Q: What does DFT-PBEsol give for NaLiSrSe2 [P3m1]?
A: The εs is 10.3.